DFT results

Calculations on HCHO(a) → CH₂(a) + O(a) on the Ru(101̄5) facet with harmonic transition-state theory on rev-vdW-DF2 (remark: this method missed its lab check on barriers) yield a log10 of the forward rate constant in s⁻¹ (200 °C) of 5.3, a log10 of the forward rate constant in s⁻¹ (300 °C) of 6.6, a log10 of the forward rate constant in s⁻¹ (400 °C) of 7.5, a log10 of the backward rate constant in s⁻¹ (300 °C, per site at unit coverages) of -2.1 and a log10 of the reaction probability per collision from the gas (300 °C) of 0.0.
With r2SCAN+rVV10, we obtain for boron-doped AlN, rocksalt phase, doping level 8.33% of cation sites (stress-free, one quasi-random Al44B4N48 cell) an effective coordination number of Al of 5.7, a mean bond length of Al of 2.010 Å, an effective coordination number of B of 3.0, a mean bond length of B of 1.494 Å, an effective coordination number of N of 4.6 and a mean bond length of N of 1.889 Å.
Calculations on an O atom (in OH; bonded to H, and to C of the surface; donating an H bond to O) of reacted O3 (split into CH3O (with CH3 from the slab, with no bond to the surface) and O2 (on C and Si)) on amorphous SiO2 with 4.1 Si-CH3 per nm² (coverage 0.69 per nm²) with HSE06 ΔSCF on r2SCAN+rVV10 geometries (remark: not checked against measurements; one small patch, and a learned potential made the glass; other products may be lower) yield a core-level O 1s binding-energy shift (relative to O bonded to O in gaseous O3) of -3.53 eV.
Calculations on gaseous TeH(CF3) (name: hydrido(trifluoromethyl)tellurium) with binary-encounter-Bethe (BEB) theory on Hartree-Fock orbitals with an ωB97M-V threshold (remark: not checked against measurements) yield a total electron-impact ionization cross section at 10 eV of 0.152 Å², a total electron-impact ionization cross section at 12 eV of 0.643 Å², a total electron-impact ionization cross section at 15 eV of 1.53 Å², a total electron-impact ionization cross section at 20 eV of 2.95 Å², a total electron-impact ionization cross section at 30 eV of 5.51 Å² and a total electron-impact ionization cross section at 50 eV of 7.91 Å².
Calculations on CaP₂Rh₂ (I4/mmm, tetragonal) (r2SCAN structure) with HSE06 yield a ballistic conductance per area (across the (001) plane) of 0.382 ×10¹⁵ S/m², a ballistic conductance per area (across the (100) plane) of 0.282 ×10¹⁵ S/m², a ballistic conductance per area (across the (110) plane) of 0.289 ×10¹⁵ S/m², a ballistic conductance per area (across the (101) plane) of 0.297 ×10¹⁵ S/m² and a ballistic conductance per area (across the (111) plane) of 0.296 ×10¹⁵ S/m².
Calculations on Ta_5 cluster on the clean TaC(100) surface (lowest form found, unreacted with the surface) with r2SCAN+rVV10 (remark: this method missed its lab check; rests on an intact structure that is metastable against reacting with the surface) yield an energy to split into adsorbed clusters of 3 and 2 atoms of 2.97 eV.
With HSE06, we obtain for an O atom (bonded to 1 Ga at 1.82 Å and 1 Hf at 1.89 Å with an angle of 149°; at the interface) in a stack of HfO₂/GaAs(110) (remark: one small model of the interface) an intrinsic-atomic-orbital (IAO) charge of O (ground state) of -0.74 e.
With transition-state theory on rev-vdW-DF2//r2SCAN+rVV10, we obtain for MoO2Br2 adsorbed on amorphous HfO2 with 6.7 OH per nm² (1.19 nm² cell, gas at 10 Pa) (remark: not checked against measurements; one patch of a glass that a learned potential made) a log10 of the equilibrium fractional coverage by the intact molecule, ignoring reactions (250 °C) of -0.5.
Calculations on a Si dangling bond (backed by two Si and one Ge, a model of the Pb1 centre) near the interface of SiO₂ on pseudomorphic Si₀.₇₅Ge₀.₂₅(001) with the in-plane lattice constant of Si (1.0 Å into the Si0.75Ge0.25 from interface 1, total charge 0, reaction: Si-H → bare Si + H in a nearby bond) with r²SCAN (remark: one path at one site in one model; only H's modes are counted; the same calculation in HSE06 missed its lab check) yield a zero-point correction to the forward barrier (with hydrogen) of -0.063 eV, a zero-point correction to the forward barrier (with deuterium) of -0.044 eV, a zero-point correction to the reverse barrier (with hydrogen) of -0.061 eV, a zero-point correction to the reverse barrier (with deuterium) of -0.043 eV, a zero-point correction to the reaction energy (with hydrogen) of -0.002 eV and a zero-point correction to the reaction energy (with deuterium) of -0.001 eV.
Calculations on a free-standing 0.39 nm thick (001) film of MoSi2 (I4/mmm) (3 atomic layers, both faces Si-terminated and cut 1.29 Å above the next Mo layer) with PBEsol + non-self-consistent spin-orbit coupling on rescaled r2SCAN geometries (remark: the relaxation wasn't fully converged; functionals differ widely on its moments; run without spin, though it may be magnetic) yield a density of states at the Fermi level of 1.42 states/(eV atom).
With ωB97M-V//ωB97X-D3(BJ), we obtain for the gas-phase dissociation GaMe(nPr)⁺ → Ga(nPr)⁺ + CH3 (remark: not checked against measurements) a dissociation energy at 0 K of 2.99 eV.
With TASK, we obtain for near-interfacial V_O in Si₀.₇₅Ge₀.₂₅(001)/SiO₂/HfO₂ (Si₀.₇₅Ge₀.₂₅ pseudomorphic to Si) (0.1 Å into the amorphous SiO2 from interface 1, the upper (001) face of Si0.75Ge0.25 against SiO2) (remark: one site in one model; one charge is only metastable; the same calculation in HSE06 missed its lab check) a transition level above valence band of Si0.75Ge0.25 (0/-1) of 3.09 eV, a transition level above valence band of Si0.75Ge0.25 (0/-2) of 2.11 eV and a transition level above valence band of Si0.75Ge0.25 (-1/-2) of 1.12 eV.